## Ga-substituted SrTiO$_{3}$ perovskite (2 Ga replacing Ti, 1 O vacancy, 4-f.u. cell), lowest arrangement found, stress-free, space group Amm2, pseudocubic axes a ≤ b ≤ c
PBEsol on r2SCAN+rVV10 geometries results
remark: not checked against measurements
average Born effective charge of Sr along the a axis: 2.47 e
average Born dynamical charge of Sr along b: 2.45 e
site-averaged BEC of Sr along c: 2.61 e
average Born effective charge of Ga along the a axis: 4.11 e
average Born dynamical charge of Ga along b: 3.31 e
site-averaged BEC of Ga along c: 3.50 e

## a-Si$_{3}$N$_{4}$ surface bearing 4.3 NH$_{2}$ groups and 4.3 NH groups per nm², reaction N-H* + MoO2Cl2 → N-MoO2Cl* + HCl at a full inhibitor layer of trichloro(propyl)silane (bound by Si(nPr)Cl3 + H* → SiC3H7Cl2* + HCl; 2.6 per nm²), 1.16 nm² supercell, gas pressure 10 Pa
transition-state theory on rev-vdW-DF2//r2SCAN+rVV10 results
remark: not checked against measurements; from a constrained structure, not a true saddle; its edge-sharing tetrahedra may be unusually reactive; one patch of a glass that a learned potential made; the products lie above the transition state; the slab has a lower form; with estimated vibrations
Arrhenius activation energy at 400 °C, relative to the adsorbed state: 1.01 eV
log10[k(400 °C)/s⁻¹] for the adsorbed precursor state reacting: 4.8
log10 of the reactive uptake coefficient at 400 °C: -9.4

## a-InGaZnO$_{4}$, O atom (of a hydroxyl; neighbours Zn at 2.04 Å (which has 5 O), Ga at 2.17 Å (6 O), In at 2.32 Å (6 O); H at 0.986 Å; 0.99 Å from the defect) at interstitial H (charge +1; as a hydroxyl; nearest metals Zn at 2.2 Å, In at 2.6 Å, Ga at 2.7 Å, In at 2.8 Å and Ga at 2.9 Å)
LAK with a full core hole on r2SCAN geometries results
remark: such values missed their lab check; a learned potential made the glass
shift in the O K-edge absorption threshold with respect to the same atom without the defect: 1.54 eV
O K-edge XANES centroid shift (same atom, with defect minus without): 0.64 eV

## Mo(110) (clean surface), reaction Mo(CO)6 → Mo(CO)5* + CO* at a full inhibitor layer of methanethiol (bound by MeSH → CH3S* + ½ H2; 7.8 per nm²), 1.54 nm² supercell, gas pressure 10 Pa
transition-state theory on optB88-vdW//r2SCAN+rVV10 results
remark: not checked against measurements; a by-product's leaving isn't counted; from a constrained structure, not a true saddle; the product can fall back, so it assumes a further step that takes 1 s; with estimated vibrations
log10 of the net turnover frequency in s⁻¹ at 150 °C, neglecting competing reactions: -18.6
log10 of the net turnover frequency in s⁻¹ at 250 °C, neglecting competing reactions: -17.9
log10 of the net turnover frequency in s⁻¹ at 350 °C, neglecting competing reactions: -17.5